First-principles data

According to rev-vdW-DF2, a parallel bilayer of WS2 on MoS2 sliding from AbA BcB to AbA CaC stacking (sites lettered from the bottom, anions in capitals, strained to a common lattice) (remark: not checked against measurements; this method probably binds layers somewhat too strongly) has an interlayer E_b (AbA CaC) of 22.41 meV Å⁻², a sliding energy barrier from AbA CaC stacking of 16.26 meV per unit cell, an areal energy barrier for lateral sliding out of the AbA CaC stacking order of 1.873 meV Å⁻² and an energy barrier to interlayer sliding away from AbA BcB stacking order of 15.27 meV per unit cell.

At the transition-state theory on PBEsol with r²SCAN+rVV10's prefactor level, a single silver adatom at the B-type step edge, with its triangular microfacet, on magnesium (0001) (remark: the same calculation in r2SCAN+rVV10 missed its lab check on barriers; the adatom is metastable, as it's lower once it enters or rearranges the surface; the prefactor is assumed, and may be tenfold off; only a scale, as the barrier is under 3 kT) shows an interlayer mass-transport rate per path, exchange mechanism, downward, at 25 °C of 1.1e+12 s⁻¹, an interlayer mass-transport rate per path, exchange mechanism, downward, at 100 °C of 1.1e+12 s⁻¹, an interlayer mass-transport rate per path, exchange mechanism, downward, at 250 °C of 1.2e+12 s⁻¹ and an interlayer mass-transport rate per path, exchange mechanism, downward, at 400 °C of 1.2e+12 s⁻¹.

According to ωB97M-V//r²SCAN+rVV10, the reaction O-Y(C5H5)2* + H2O → O-Y(C5H5)(OH)* + CpH (co-reactant's ligand exchange; following O-H* + YCp3 → O-Y(C5H5)2* + CpH; the grafted Y is bonded to one O and one OH of the surface) on bixbyite Y2O3(111) with a bridging hydroxyl coverage of 3.1 OH/nm² (1.94 nm² cell) (remark: r2SCAN+rVV10 missed its lab check on barriers; the barrier may be largely the molecule's release from another site) has a ΔE‡ (from the adsorbed state) of 1.37 eV, an apparent activation energy (TS relative to the separated reactants) of 0.32 eV, a reverse reaction barrier relative to the adsorbed product state of 0.68 eV and an effective energy barrier including the desorption step (largest climb from any state to any later state) of 1.37 eV.

At the HSE06 on r²SCAN geometries level, an O atom (bonded to 1 In and 2 Ga; 3.00 Å from the defect) at an O vacancy (charge 0; the missing O was bonded to 3 Ga; nearest metals Ga at 1.5 Å, Ga at 1.7 Å, Ga at 2.5 Å, Ga at 3.3 Å and Ga at 3.5 Å) in amorphous In-Ga-Zn-O (In:Ga:Zn = 1:4:1) (remark: such values missed their lab check; a learned potential made the glass) shows a ¹⁷O QCC (C_Q) of 5.46 MHz.

At the HSE06 + one-dimensional multiphonon theory level, the Mg–vacancy complex (MgZn–VZn) in IGZO (P2/m) (with its cations ordered, net spin 1 μB at charge +1 and 0 μB at charge 0) (remark: one charge is never the lowest (negative U); other routes probably dominate; such values missed their lab check badly, and real capture can be far faster) shows a direct multiphonon electron capture cross-section at room temperature, charge state +1 of 3e-15 cm², a direct multiphonon electron capture cross-section at 150 K, charge state +1 of 6.6e-15 cm², a direct multiphonon electron capture cross-section at 450 K, charge state +1 of 1.8e-15 cm², a C_n (300 K, direct multiphonon capture, defect charge q = +1 before capture) of 7e-08 cm³/s and an apparent activation energy for thermally activated electron capture, from σ_n(T) near 300 K, capture at charge +1 of -0.03 eV.

According to DFT-HSE06, Ca on Ga's site next to Sc on Ga's site in wurtzite GaN (P63mc) (charge 0, spin 1/2, about C1 symmetry, nucleus: Ga with 4 N at 1.93 to 1.95 Å, 3.36 Å from the atom with the most spin) (remark: the isotropic part lacks core polarization) has a gallium-69 hyperfine parameter along the principal axis of weakest coupling of -9.67 MHz, a gallium-69 hyperfine parameter along the principal axis of second-strongest coupling of -11.1 MHz and a principal value of A(⁶⁹Ga) with the greatest magnitude of -11.5 MHz.

At the r²SCAN ΔSCF on r²SCAN+rVV10 geometries level, a Si atom (in C3H10NSi; bonded to N and 3 C) of the adsorbed product of the step SiMe3(NHSiMe3) → SiMe3* + NHSiMe3* on bare (100) face of TiN (coverage 0.86 per nm²) (remark: not checked against measurements; the program warned about the relaxation's electronic state; the product may have lower forms; the hole is probably overscreened in this small cell) shows a core-level Si 2p3/2 binding-energy shift (relative to Si bonded to N and 3 C in gaseous SiMe3(NHSiMe3), after adding the adsorbate-free surface's work function) of -1.86 eV and a final-state (screening) part of the Si 2p3/2 shift (relative to Si bonded to N and 3 C in gaseous SiMe3(NHSiMe3), after adding the adsorbate-free surface's work function) of -1.59 eV.

According to PBE0-D3(BJ)//ωB97X-D3(BJ), gaseous SbCl2(NEtMe) (name: dichloro(ethylmethylamido)antimony) (remark: not checked against measurements; the ion is at best metastable) has an AIE of 7.87 eV.

According to r²SCAN ΔSCF on HSE06 geometries, an O atom (bonded to 1 W at 1.77 Å and 1 Zn at 2.22 Å with an angle of 101°; bonded to the added W; 6.4 Å into the amorphous In3GaZn2O8 from the other interface) at W on In's site with added H (charge +4; 7.1 Å into the amorphous In3GaZn2O8 from the interface) in a stack of bilayer of a-Al2O3 on top of a-In3GaZn2O8 (remark: atoms' shifts narrowly missed their lab check; one small model of the interface; includes a wider rearrangement of the stack) has an E_B(O 1s, with defect) − E_B(O 1s, same atom without defect) of 2.01 eV.

According to HSE06 on r²SCAN+rVV10 geometries, an unsupported (100) thin film of fluorite-structured CeO2 (Fm-3m) with 6 cation layers (with 1 × (O replaced by NH) on each face per 29 Å² cell) (remark: not checked against measurements; sensitive to the arrangement of H; the k-mesh can miss a band edge) has an EA (bulk band edge, mean of both faces) of 4.13 eV.

At the DFT-r2SCAN level, a Ga atom (bonded to 5 O; 3.40 Å from the defect) at an O vacancy holding one H (charge -1; as H on metal; the missing O was bonded to 2 In and 2 Zn; nearest metals In at 2.0 Å, Zn at 2.0 Å, In at 2.1 Å, Zn at 2.3 Å and Ga at 3.4 Å) in amorphous In-Ga-Zn-O (In:Ga:Zn = 2:1:2) (remark: not checked against measurements; a learned potential made the glass; it may ionize in a larger cell; metals trap two of the electrons, and in HSE06 such forms are almost never as stable as charge +1; without the cell's charged background, about 0.2 eV higher per unit of positive charge; with the core hole its sign may differ) shows a Ga 1s binding energy shift without final-state effects, relative to the Ga average in the defect-free film of -0.16 eV and a Ga 1s BE shift (initial state only, same atom, defective minus pristine) of -0.13 eV.

At the DFT-HSE06 level, the Sc–Ta complex (ScHf–TaHf) in ordered Hf0.5Zr0.5O2 (Pc) (polar orthorhombic phase, Hf and Zr in alternate (001) planes, charge +1, spin 1/2, about C1 symmetry, nucleus: O with 1 Hf at 2.02 Å, 1 Zr at 2.13 Å and 1 Sc at 2.15 Å, 2.68 Å from the atom with the most spin) shows a ¹⁷O isotropic hyperfine coupling constant of -7.58 MHz, an A_dip(¹⁷O) (A∥ = A_iso + 2A_dip) of -8.55 MHz, a ¹⁷O quadrupolar coupling constant C_Q of -0.86 MHz, an EFG asymmetry parameter η of 0.85, a Voronoi atomic spin population ρ of 0.048 electrons and an integrated s spin density inside the atomic PAW sphere of 0.001 electrons.

At the DFT-HSE06 level, an O vacancy (VO) in wurtzite beryllium oxide (P63mc) (net spin 0 μB at charge 0 and 1 μB at charge -1) (remark: one charge is never the lowest (negative U); the carrier changes its orbital on the way; from an extrapolated curve; such barriers missed their lab check, and real ones can be far lower) shows a classical e⁻ capture barrier (CCD curve crossing, q_initial = 0) of 0.04 eV.

According to rev-vdW-DF2, the elementary step *CH3CH2C → *CH3CHC + *H on the Si/Ti-terminated (131) facet of TiSi2 (C54 structure, a < b < c) (remark: not checked against measurements) has a ΔE_r (each adsorbed species calculated separately) of 0.19 eV.

At the r²SCAN+rVV10 level, the reaction Ca(HCOO)2* + 2 H* (on O) → Ca vacancy holding 2 H + Ca(HCOO)2(g) at a top Ca atom (originally bonded to 5 O) on bare CaO(100) (1.37 nm² cell) (remark: not checked against measurements; a state may be metastable) shows an energy required for desorption of the etch product of 4.15 eV.

According to RPBE at r²SCAN's lattice, Cu on Ga's site next to S on As's site in zinc-blende GaAs (F-43m) (charge -1, C3v symmetry) has a S-Cu bond distance at the defect in the 64-site cell with one k-point of 2.309 Å.

At the DFT-HSE06 level, Au replacing Si (AuSi) in 4H-silicon carbide (P63mc) (4H polytype, charge -1, spin 1, on the hexagonal site of Si, about Cs symmetry, nucleus: Si with 4 C at 1.83 to 1.89 Å, 3.16 Å from the atom with the most spin, mean of 2 alike) (remark: the ground state is unsure) shows a Voronoi atomic spin population ρ of 0.003 electrons, an integrated s spin density inside the atomic PAW sphere of -0.002 electrons, an integrated p spin density inside the atomic PAW sphere of -0.004 electrons and a d contribution to the site's PAW-sphere spin magnetisation of 0.006 electrons.

According to r²SCAN+rVV10 on r²SCAN geometries, one impact of a neutral 25 eV Ar atom on α-cristobalite SiO2(101) with 4.9 single silanols per nm², after adding 4.9 HCl per nm² (incident along the normal, on a line that passes 1.69 Å from H 0.7 Å above the top and 1.79 Å from O at the top, slab at 0 K, at the moment of the greatest force on the projectile) (remark: not checked against measurements; one trajectory, not a mean) has a potential energy V (zero for the slab at rest with the projectile far away) of 13.82 eV.

According to HISS, the H interstitial near the amorphous Al2O3/bixbyite In2O3(001) interface (2.6 Å into the bixbyite In2O3 from interface 2, bonded to 1 O at charge +1, bonded to 1 Al + 1 In at charge -1, Fermi level at the VBM of bixbyite In2O3, against H2 molecules) (remark: one site in one model; not checked against measurements) has a formation energy of the +1 charge state of -3.35 eV and a formation energy of the 0 charge state of 2.73 eV.

According to HSE06 on r²SCAN geometries, an O atom (neighbours In at 2.06 Å (which has 4 O), In at 2.09 Å (5 O), In at 2.10 Å (6 O); 2.94 Å from the defect) at an O vacancy with one H 2.6 Å away (charge -1; as H on metal; the missing O was bonded to 4 In; the metals nearest to the vacant site are In at 1.8 Å, In at 2.1 Å, In at 2.3 Å, In at 3.0 Å and In at 3.9 Å) in amorphous-phase In2O3 (remark: such values missed their lab check; a learned potential made the glass; it may ionize in a larger cell; metals trap two of the electrons, and in HSE06 such forms are almost never as stable as charge +1; the sign means little, as η is near 1) has a ¹⁷O QCC (C_Q) of 4.79 MHz and an EFG asymmetry parameter η of 0.94.

At the r²SCAN+rVV10 on rev-vdW-DF2 geometries level, an ordered monolayer of the silanetriol C6H7F9O3Si (O-H* + R-Si(OH)3 → O-Si(OH)2R* + H2O, R = 1H,1H,2H,2H-perfluorohexyl) on (0001)-oriented α-Al2O3 with a hydroxylated surface (15.3 bridging OH sites/nm²) (remark: this kind of calculation missed its lab check; the silanes aren't cross-linked) shows a molecular surface concentration (2.56 or 3.41, whichever has the lower energy per molecule) of 3.41 molecules/nm².

According to ωB97M-V//r²SCAN+rVV10, the reaction Sn* + 4 F* + NH3(g) → Sn vacancy + SnF3(NH2)(g) + HF(g) at a top Sn atom (originally bonded to 6 F) on SnF4(001) (1.65 nm² cell) (remark: r2SCAN+rVV10 missed its lab check on which materials etch) has a total reaction energy per atom removed of 4.56 eV.

At the LAK on r²SCAN geometries level, an In atom (with a share of the trapped electrons; neighbours O at 2.11, 2.25, 2.40 and 2.42 Å; nearest metal Ga at 2.63 Å; 1.39 Å from the defect) at an O vacancy with one H 3.9 Å away (charge -1; as H on metal; the missing O was bonded to 1 In and 2 Ga; the metals nearest to the vacant site are In at 1.4 Å, Ga at 1.7 Å, Zn at 2.2 Å, Ga at 2.8 Å and Zn at 3.6 Å) in amorphous In-Ga-Zn-O (In:Ga:Zn = 1:2:1) (remark: such values missed their lab check, which had only other elements; a learned potential made the glass; metals trap two of the electrons, and in HSE06 such forms are almost never as stable as charge +1) shows a quadrupole coupling constant C_Q of ¹¹⁵In of -495 MHz and an EFG asymmetry parameter η of 0.16.

At the r²SCAN with HSE06 band edges level, Cr replacing Al (CrAl) in ordered In0.5Al0.5P (P-4m2) (remark: less sure for a partly filled d or f shell; this method missed its lab check) shows a (+1/0) CTL above the VBM of 0.49 eV, a (+1/0) CTL below the CBM of 1.78 eV, a (0/−1) CTL above the VBM of 1.17 eV and a (0/−1) CTL below the CBM of 1.09 eV.